Calculated properties

Within HSE, arsenic at a substitutional site (As(Ge)) in diamond-cubic Ge (Fd-3m) (energetically preferred configuration in each charge state) is found to have a V_rel (q = +1, E_F = VBM) of 2.2 Å3, a relaxation volume (charge state +1, electron reservoir at the CBM) of 10.3 Å3, a biaxial strain coefficient of the formation energy ((001) plane, tensile strain positive) in charge state +1, Fermi energy at the valence-band maximum of -13 meV/% and a slope of defect formation energy vs. tensile strain, uniaxial stress along [110], charge +1, Fermi level at the valence band edge of -6 meV/%.

Within GGA-PBEsol, an interstitial gold atom (Au(i)) in alpha-GaN (at the global minimum of its migration energy profile) (remark: not checked against measurements) is found to have a V_rel (q = +1, E_F = VBM) of 23.4 Å3 and a relaxation volume (charge state +1, electron reservoir at the CBM) of 29.0 Å3.

Within r²SCAN, boron at a substitutional site next to nitrogen at a substitutional site (B(C)–N(C)) in cubic diamond (C) (energetically preferred configuration in each charge state) is found to have a defect relaxation volume for q = 0 of 1.1 Å3, a dE_f/dε for biaxial strain in the (001) plane, tension positive, q = 0 of -57 meV/%, a dE_f/dε for uniaxial stress ∥ [110] (ε > 0 in tension, q = 0, min. over orientations) of -30 meV/% and a maximum ∂E_form/∂ε over orientations, uniaxial tension along [110] with lateral relaxation, charge state 0 of -26 meV/%.

An interstitial zirconium atom (Zr(i)) in β-Si3N4 (at the global minimum of its migration energy profile) was studied in GGA-PBEsol (remark: not checked against measurements), where its V_rel (q = +2, E_F = VBM) equals 4.8 Å3 and its relaxation volume (charge state +2, electron reservoir at the CBM) equals 9.1 Å3.

Within DD-r²SCAN, a nitrogen atom occupying an oxygen lattice site next to a nitrogen atom occupying an oxygen lattice site (N(O)–N(O)) in monoclinic InGaZnO4 (P2/m) (cation-ordered structure, lowest-energy configuration for each charge state) (remark: not checked against measurements) is found to have a V_rel (q = -1, E_F = VBM) of 3.7 Å3 and a relaxation volume (charge state -1, electron reservoir at the CBM) of 0.1 Å3.

A fluorine atom occupying an oxygen lattice site next to a silicon atom occupying a hafnium lattice site (F(O)–Si(Hf)) in monoclinic HfO2 (energetically preferred configuration in each charge state) was studied in HSE (remark: not checked against measurements), where its V_rel (q = +1, E_F = VBM) equals -2.7 Å3, its relaxation volume (charge state +1, electron reservoir at the CBM) equals -2.6 Å3, its biaxial strain coefficient of the formation energy ((001) plane, tensile strain positive) in charge state +1, Fermi energy at the valence-band maximum equals 194 meV/% and its slope of defect formation energy vs. tensile strain, uniaxial stress along [100], charge +1, Fermi level at the valence band edge equals 68 meV/%.

Within r²SCAN, a hafnium atom occupying an aluminum lattice site (Hf(Al)) in CsCl-type RuAl (remark: not checked against measurements) is found to have a defect relaxation volume of 7.7 Å3, a formation energy sensitivity to equibiaxial tensile strain in the (001) plane, ∂E_form/∂ε of -115 meV/% and a strain derivative of the defect formation energy under uniaxial tension along [100] of -39 meV/%.

Interstitial O in 4H-SiC (P63mc) (in the lowest form on its migration path) was studied in DD-r²SCAN (remark: not checked against measurements), where its V_rel (q = -2, E_F = VBM) equals 10.2 Å3 and its relaxation volume (charge state -2, electron reservoir at the CBM) equals 9.2 Å3.